DFT results

Crystal	System	Functional	Remark	Log10 of the rate constant of the reaction from the adsorbed state in s⁻¹ (250 °C)
amorphous SiO2 with 4.1 OH/nm²	reaction O-H* + Hf(MeCp)2Me(OMe) → O-Hf(MeCp)2Me* + MeOH (Hf(MeCp)2Me(OMe) = methoxo(methyl)bis(methylcyclopentadienyl)hafnium), 1.45 nm² periodic slab, gas held at 10 Pa	transition-state theory on rev-vdW-DF2//r2SCAN+rVV10	this method missed its lab check on sticking probabilities; one patch of a glass that a learned potential made; the reference surface relaxed to a lower form; the slab has a lower form	3.9